Q: What does r2SCAN+rVV10 with HSE06 band edges give for a Te self-interstitial (Te_i) in rhombohedral LuTlTe2 (R-3m, no. 166) (growth conditions giving the lowest defect formation energy)?
A: The formation energy with Fermi level in mid gap is 1.83 eV.

Task: estimate the r2SCAN+rVV10 with HSE06 band edges result for C at the O position (CO) in orthorhombic PtOF2 (Pca2_1, no. 29) (host decomposition products as atomic reservoirs) (remark: further charges may be stable).
Answer: formation energy with Fermi level in mid gap 4.39 eV

Task: estimate the r2SCAN with HSE06 band edges result for S at the C position (SC) in 4H-carborundum (P6_3mc, no. 186) (2b site (1/3, 2/3, 0.44), under the growth conditions most favorable for the defect).
Answer: formation energy with Fermi level in mid gap 2.46 eV

Task: estimate the r2SCAN with HSE06 band edges result for a Cu self-interstitial (Cu_i) in orthorhombic CuYS2 (Pnma, no. 62) (growth conditions giving the lowest defect formation energy).
Answer: formation energy with Fermi level in mid gap 0.62 eV